Crystal & System & Method & Remark & EA [eV] \\
\hline
BiScSTe2 & isolated sheet & DFT-PBE & doubtful & 4.99 \\
Sc2SeTe2 & sheet, +3% uniaxial strain in its plane, at right angles to a shortest lattice vector & DFT-PBE & - & 4.64 \\
Bi2SbAsSe3Te3 & sheet & DFT-PBEsol & doubtful & 4.79 \\
Bi4SeTe5 & sheet, +2% uniaxial strain along a shortest lattice vector, other dimensions held & PBEsol+D3 & doubtful & 4.90 \\
BN & sheet, +1% biaxial strain in its plane & HSE06@PBE & - & 0.99 \\
BiCl3 & isolated sheet, using the YCl3 cell parameters & HSEsol & - & 4.01 \\
W2MoS3Se3 & isolated sheet, uniaxially strained in-plane by +2.4%, normal to a shortest lattice vector, remaining dimensions unchanged & HSE06@PBE & doubtful & 3.33 \\
MgSn5O6 & isolated sheet & HSE06@PBE & doubtful & 2.10 \\
MoSSe & isolated sheet, +1% in-plane biaxial strain & DFT-PBEsol & doubtful & 3.77 \\
ordered W0.5Mo0.5S2 & isolated sheet, uniaxial Δa/a_0 = +1.5% at fixed transverse dimensions, with a the shortest lattice vector & DFT-PBE & - & 4.21 \\
Al2NCl & isolated sheet, +0.75% in-plane biaxial strain & HSE06+D3(BJ) & - & 2.54 \\
SnGeBi4Se8 & sheet & DFT-HSE06 & - & 4.81 \\